h-boron nitride ([1-100]–[0001] shear strain: +4.5%) was studied in DFT (LDA), where its lowest zone-centre optic mode frequency (negative when imaginary) equals 49.95 1/cm.
Sr4Sc4In3Ga (#107) (-1% uniaxial strain parallel to [110]) was studied in DFT-PBEsol, where its lowest zone-centre optic mode frequency (negative when imaginary) equals 59.42 1/cm.
copper germanide (Cu3Ge) (#221) was studied in r²SCAN+rVV10, where its enthalpy of formation equals 0.02 eV atom⁻¹.
Within DFT-PBEsol, InAlO3 (#160) (at 12 GPa) (remark: without LO-TO splitting) is found to have a highest phonon wavenumber at q = 0 (without LO–TO splitting) of 701 1/cm.
NbW4Mo (P3m1) was studied in DFT (r2SCAN) (remark: doubtful), where its average DOS within approximately ±0.2 eV of the Fermi level equals 0.349 states/eV per atom.
MgHg2Se2Te (Cm) was studied in DFT-PBEsol (remark: without LO-TO splitting), where its highest phonon wavenumber at q = 0 (without LO–TO splitting) equals 273 1/cm.
Nb2AlC (R-3m) (+1.5% biaxial strain in the (0001) plane) was studied in hybrid DFT (HSE06) (remark: without LO-TO splitting), where its highest phonon wavenumber at q = 0 (without LO–TO splitting) equals 657 1/cm.
Within DFT (r2SCAN), Li2AgAuS2 (#12) is found to have a cell volume per atom of 19.1 Å³ per atom.
Within DFT (r2SCAN), Sr3Ti2PbO9 (#164) is found to have an enthalpy of formation of -2.90 eV atom⁻¹.
Within AM05, KAg3ZrSe4 (#215) (+1.6% uniaxial strain parallel to [110]) is found to have a strain energy Es of 0.179 meV/atom and an applied uniaxial stress (σ > 0 for tension) of 0.131 GPa.
CdThBr6 (#12) was studied in rVV10 (remark: doubtful), where its harmonic mean of the directional hole effective masses equals 1.699 mₑ.
Within DFT-PBEsol, TiTaN (#129) is found to have a room-temperature resistivity of 30.7 μΩ cm.